Calculated properties

tetragonal SrPdAuAs₂(1 0 0) surface (P4/nmm), t_film = 6.7 Å by r2SCAN meta-GGA -> density of states within about 0.2 eV of the Fermi level 0.639 states/eV per atom
orthorhombic Pt₄Pd₃(0 1 0) surface (Immm), t_film = 3.9 Å by HSE06 hybrid DFT -> work function 5.4 eV
monoclinic FeTa₂S₆ (C2/m), sheet, 1-layer-thick film by r2SCAN meta-GGA (remark: doubtful: it includes the strain energy of another functional's geometry) -> formation energy -0.9 eV per atom
triclinic Al₂B₂PSbAs₂ (P1) by r2SCAN meta-GGA -> formation energy 0.0 eV per atom
trigonal YSb₄Te₇ (P3̄m1), Si substituting for Sb (6-fold site), substitution level 1/12 by r²SCAN+D3(BJ) (remark: doubtful) -> density of states within about 0.4 eV of the Fermi level 0.354 states/eV per atom
cubic AlNbO₄ (F4̄3m), P substituting for O, substitution level 1/16 by LAK (remark: doubtful: differences from other cells or methods may come from unequal k-meshes, smearings or other settings) -> largest spin moment on one atom 0.359 μB
orthorhombic BaGa₂Si₂(1 0 0) surface (Cmcm), t_film = 6.4 Å by MACE-MPA-0 (machine-learned potential) -> surface energy 0.6 J/m²
monoclinic Mg₁₂S₁₀TeSe (C2) by DFT (PBEsol) -> formation energy -1.3 eV per atom
Pt3Ni (Pmmm), (110) surface, 6.6 Å film by HSE06 hybrid DFT (remark: doubtful: it includes the strain energy of another functional's geometry) -> surface energy 1.5 J/m²
hexagonal CeCuAl (P6̄2m) by HSE06 hybrid DFT -> net magnetic moment 0.4 μB per atom
rhombohedral Ti₃Nb₂Al₂C₃ (R3̄m), neutral vacant Ti site (6-fold site), 40-atom simulation cell, with respect to the elemental phases by r²SCAN+SOC (remark: doubtful: it includes the strain energy of another functional's geometry) -> formation energy 6.7 eV
monoclinic InAt₃ (C2/m) by r²SCAN+SOC (remark: doubtful) -> hole mass (harmonic mean over directions) 0.524 m_e
monoclinic PbO₂(1 1 0) surface (C2/m), t_film = 8.8 Å by r²SCAN+rVV10 -> electron affinity 6.4 eV
Ta2Nb4CN5 (C2/m), (100) surface, 5.6 Å film by DFT (PBEsol) -> work function 3.5 eV
trigonal Nb₂CuCS₂(112̄0) surface (P3m1), t_film = 5.0 Å by DFT-LDA (remark: doubtful: it includes the strain energy of another functional's geometry) -> surface energy 1.7 J/m²
orthorhombic ZnInNO (Pca2₁), neutral vacant O site, 32-atom simulation cell, with respect to the elemental phases by SevenNet-l3i5 (machine-learned potential) -> formation energy 4.4 eV